First-principles data

## Ti3ZnN in Cmcm, no. 63, compare: mixture
LDA against the same mixture relaxed again results
LDA energy relative to the mixture of competing phases: -29 meV atom⁻¹

## dicobalt germanide in Pnma, no. 62, compare: mixture
LDA against the same mixture relaxed again results
LDA energy relative to the mixture of competing phases: -36 meV atom⁻¹